Calculated properties

formula & case & method & remark & relaxation volume of the defect with charge 0 [Å^3] \\
\hline
alpha-quartz SiO$_{2}$ & Mg at the Si position paired with P at the Si position, in its lowest form at each charge & HSE06 & not checked against measurements & 9.0 \\